Task: estimate the r2SCAN result for a (110)-oriented surface of tetragonal TaTiN<sub>2</sub> in #123.
Answer: work function 2.85 eV